Q: What does PBEsol on rescaled r2SCAN geometries (VASP) give for O interstitial at the (111) CTB in aluminum (Al) (space group No. 225) (relative to its lowest site in the bulk) (remark: not checked against measurements)?
A: The site energy (1.7 Å from the fault's middle, beside 4 Al) is -0.008 eV.

Q: What does RPBE on rescaled r2SCAN geometries (VASP) give for Mg_Sc at the (111) CTB in scandium trialuminide (Al<sub>3</sub>Sc) (space group No. 221) (a mirror twin, relative to its site in the bulk) (remark: not checked against measurements)?
A: The site energy (0.0 Å from the fault's middle, beside 12 Al) is -0.098 eV and the site energy (2.3 Å from the fault's middle, beside 12 Al) is -0.100 eV.

Q: What does PBEsol on rescaled r2SCAN geometries (VASP) give for Al substituting for Ge at an intrinsic stacking fault (ISF) on (111) in germanium (Ge) (space group No. 227) (charge -1, relative to its site in the bulk) (remark: not checked against measurements)?
A: The site energy (0.4 Å from the fault's middle, in hexagonal stacking) is 0.004 eV and the site energy (2.9 Å from the fault's middle, in hexagonal stacking) is -0.002 eV.

Task: estimate the r2SCAN (VASP) result for P on As's site at the coherent twin boundary on (111) in BAs (space group F-43m) (a rotation twin, charge 0, relative to its site in the bulk) (remark: not checked against measurements).
Answer: site energy (1.1 Å from the fault's middle towards the cation face, in hexagonal stacking) 0.038 eV, site energy (1.7 Å from the fault's middle towards the anion face, in cubic stacking) 0.001 eV, site energy (3.8 Å from the fault's middle towards the cation face, in cubic stacking) -0.002 eV, site energy (4.5 Å from the fault's middle towards the anion face, in cubic stacking) 0.000 eV and site energy (6.6 Å from the fault's middle towards the cation face, in cubic stacking) 0.000 eV

Task: estimate the r2SCAN (VASP) result for interstitial helium at an intrinsic stacking fault on the (111) plane of indium arsenide (InAs) (space group No. 216) (charge 0, relative to its lowest site in the bulk) (remark: not checked against measurements).
Answer: site energy (1.9 Å from the fault's middle towards the anion face, beside 3 In and 3 As) -0.148 eV, site energy (4.9 Å from the fault's middle towards the cation face, beside 4 In) 0.004 eV and site energy (12.8 Å from the fault's middle towards the cation face, beside 4 As) 0.094 eV

Task: estimate the PBEsol on rescaled r2SCAN geometries (VASP) result for Te_P at the (111) CTB in gallium phosphide (GaP) (space group No. 216) (a rotation twin, charge +1, relative to its site in the bulk on the polar fault's lower-energy side) (remark: not checked against measurements; uncertain by about 0.005 eV from the potential step across the fault).
Answer: site energy (1.2 Å from the fault's middle towards the cation face, in hexagonal stacking) -0.035 eV and site energy (2.0 Å from the fault's middle towards the anion face, in cubic stacking) -0.012 eV

Q: What does PBEsol on rescaled r2SCAN geometries (VASP) give for Ti substituting for Ga at an intrinsic stacking fault (ISF) on (111) in gallium arsenide (GaAs) (space group No. 216) (charge +1, relative to its site in the bulk on the polar fault's lower-energy side) (remark: not checked against measurements; uncertain by about 0.005 eV from the potential step across the fault)?
A: The site energy (0.4 Å from the fault's middle towards the cation face, in hexagonal stacking) is -0.117 eV and the site energy (2.9 Å from the fault's middle towards the anion face, in hexagonal stacking) is -0.088 eV.

Task: estimate the PBEsol on rescaled r2SCAN geometries (VASP) result for As substituting for P at an intrinsic stacking fault (ISF) on (111) in indium phosphide (InP) (space group No. 216) (charge 0, relative to its site in the bulk) (remark: not checked against measurements).
Answer: site energy (0.4 Å from the fault's middle towards the anion face, in hexagonal stacking) 0.000 eV and site energy (3.0 Å from the fault's middle towards the cation face, in hexagonal stacking) 0.000 eV

Q: What does RPBE on rescaled PBEsol geometries give for the Al impurity on the (0001) surface of ruthenium (Ru) (space group No. 194) (unreconstructed, with the A step (close-packed, with a square microfacet), on the vicinal (01-19) surface with terraces 10.5 Å wide on average, between A and B steps in turn, one Al per 8.1 Å of step, relative to Al in place of a top-layer Ru atom in the terrace's middle) (remark: not checked against measurements)?
A: The site energy (in place of a step-edge Ru atom) is -0.07 eV, the site energy (in place of a top-layer Ru atom at the step's foot) is 0.32 eV, the site energy (attached to the step as an adatom, with the extra Ru atom at the bulk's energy) is 0.12 eV and the site energy (as an adatom on the terrace, with the extra Ru atom at the bulk's energy) is 1.21 eV.

Task: estimate the RPBE on rescaled PBEsol geometries result for the Ru impurity on the (111) surface of copper (Cu) (space group No. 225) (unreconstructed, with the B step (close-packed, with a triangular microfacet), on the vicinal (332) surface with terraces 11.7 Å wide, one Ru per 7.6 Å of step, relative to Ru in place of a top-layer Cu atom in the terrace's middle) (remark: not checked against measurements; relaxed with another moment than this method's).
Answer: site energy (in place of a step-edge Cu atom) 0.45 eV, site energy (in place of a top-layer Cu atom at the step's foot) -0.28 eV, site energy (attached to the step as an adatom, with the extra Cu atom at the bulk's energy) 1.06 eV and site energy (as an adatom on the terrace, with the extra Cu atom at the bulk's energy) 1.96 eV

Q: What does HSE06 on r2SCAN geometries (VASP) give for interstitial Li at the intrinsic stacking fault on (111) in Si (space group Fd-3m) (charge +1, relative to its lowest site in the bulk) (remark: not checked against measurements)?
A: The site energy (1.6 Å from the fault's middle, beside 6 Si) is -0.129 eV.

Task: estimate the PBEsol on rescaled r2SCAN geometries (VASP) result for C substituting for N at an intrinsic stacking fault (ISF) on (111) in aluminum nitride (AlN) (space group No. 216) (charge -1, relative to its site in the bulk on the polar fault's lower-energy side) (remark: not checked against measurements; uncertain by about 0.02 eV from the potential step across the fault).
Answer: site energy (0.3 Å from the fault's middle towards the anion face, in hexagonal stacking) 0.248 eV, site energy (2.2 Å from the fault's middle towards the cation face, in hexagonal stacking) 0.489 eV and site energy (2.8 Å from the fault's middle towards the anion face, in cubic stacking) 0.009 eV

Task: estimate the PBEsol on rescaled r2SCAN geometries (VASP) result for one Ge atom replacing one C atom at the (0001)-plane stacking fault SF(4,1) in silicon carbide (SiC) (space group No. 186) (4H polytype, Zhdanov numbers counted towards the Si face, charge 0, relative to its hexagonal site in the bulk) (remark: not checked against measurements).
Answer: site energy (0.3 Å from the fault's middle towards the anion face, in cubic stacking) 0.023 eV, site energy (2.2 Å from the fault's middle towards the cation face, in cubic stacking) -0.002 eV and site energy (4.7 Å from the fault's middle towards the cation face, in hexagonal stacking) -0.020 eV

Task: estimate the r2SCAN (VASP) result for In substituting for C at an intrinsic stacking fault (ISF) on (111) in carbon (C) (space group No. 227) (charge -1, relative to its site in the bulk) (remark: not checked against measurements).
Answer: site energy (0.3 Å from the fault's middle, in hexagonal stacking) -1.021 eV, site energy (1.8 Å from the fault's middle, in hexagonal stacking) -0.355 eV, site energy (2.3 Å from the fault's middle, in cubic stacking) -0.513 eV, site energy (3.9 Å from the fault's middle, in cubic stacking) 0.175 eV and site energy (10.1 Å from the fault's middle, in cubic stacking) 0.000 eV

Task: estimate the HSE06 on r2SCAN geometries (VASP) result for Se substituting for Sb at an intrinsic stacking fault (ISF) on (111) in aluminum antimonide (AlSb) (space group No. 216) (charge +1, relative to its site in the bulk on the polar fault's lower-energy side) (remark: not checked against measurements; uncertain by about 0.005 eV from the potential step across the fault).
Answer: site energy (0.5 Å from the fault's middle towards the anion face, in hexagonal stacking) 0.003 eV and site energy (3.1 Å from the fault's middle towards the cation face, in hexagonal stacking) 0.001 eV

Q: What does PBEsol on rescaled r2SCAN geometries (VASP) give for Sc substituting for Ag at an intrinsic stacking fault (ISF) on (111) in silver (Ag) (space group No. 225) (relative to its site in the bulk) (remark: not checked against measurements)?
A: The site energy (1.2 Å from the fault's middle, in hexagonal stacking) is 0.006 eV and the site energy (3.6 Å from the fault's middle, in cubic stacking) is -0.001 eV.